{"compound": "Mg2 O6 Si1 Sn1", "space_group": "R3", "method": "HSE06", "calculated maximum gap around the Fermi energy [eV]": 5.453, "calculated energy gap between occupied and unoccupied states [eV]": 5.453}
{"compound": "Rb4GeS4", "space_group": "P-43m", "method": "PBE", "calculated maximum gap around the Fermi energy [eV]": 2.186, "calculated energy gap between occupied and unoccupied states [eV]": 2.186}
{"compound": "Hf3 O8 Ti1", "space_group": "Fmm2", "method": "PBEsol", "calculated maximum gap around the Fermi energy [eV]": 3.368, "calculated energy gap between occupied and unoccupied states [eV]": 3.368}
{"compound": "Ca1 Cr1 F4", "space_group": "I4/mcm", "method": "PBEsol", "calculated maximum gap around the Fermi energy [eV]": 1.660, "calculated energy gap between occupied and unoccupied states [eV]": 1.660}
{"compound": "Ag1 Al2 Cu1 O4", "space_group": "P-6m2", "system": "neutral Vac_Ag defect, 32-atom simulation cell", "method": "PBE", "remark": "doubtful", "calculated maximum gap around the Fermi energy [eV]": 1.947}
{"compound": "Ge3Si3N8", "space_group": "R3", "system": "neutral Si interstitial, 28-atom cell", "method": "PBE", "calculated maximum gap around the Fermi energy [eV]": 1.308, "calculated energy gap between occupied and unoccupied states [eV]": 1.308}
{"compound": "O10 Sb1 Ta3", "space_group": "Pm", "method": "HSE06", "calculated maximum gap around the Fermi energy [eV]": 3.410, "calculated energy gap between occupied and unoccupied states [eV]": 3.410}
{"compound": "Al1 In1 O3", "space_group": "R3c", "system": "neutral Vac_Al defect, 40-atom simulation cell", "method": "HSE06", "calculated maximum gap around the Fermi energy [eV]": 3.141, "calculated energy gap between occupied and unoccupied states [eV]": 0.336, "total spin magnetic moment of the cell [Bohr magnetons]": 3, "largest on-site spin moment [Bohr magnetons]": 0.510}